Calculated properties

Calculations on ZrMoC (I4₁md, #109) with DFT-PBEsol yield a calculated band-gap energy of 0.00 eV.
With DFT-HSE06, we obtain for Al₂PAs (P3m1, #156) (+3.6% isotropic strain within the (0001) plane) a calculated E_g (direct) of 2.000 eV.
With DFT-PBEsol, we obtain for rock-salt ScAs (Fm-3m) a density of states within about 0.2 eV of the Fermi energy of 0.138 states/eV per atom, a modulus of rigidity (Hill average) of 57.75 GPa, an E_Hill of 143.6 GPa, a C11 of 214.9 GPa, a C12 of 32.23 GPa and a C44 of 42.13 GPa.
With DFT-PBEsol, we obtain for B11 ZrAg (P4/nmm) (at 12 GPa) a density of states within about 0.2 eV of the Fermi energy of 0.519 states/eV per atom, an average v_F of 5.339 10⁵ m/s, a Drude ħω_p (rms average over x, y and z) of 4.939 eV, a Drude ħω_p (ab-plane component) of 5.052 eV, a Drude plasma energy ħω_p along the c axis of 4.705 eV and a direction-averaged ρλ of 11.80 10⁻¹⁶ Ω m².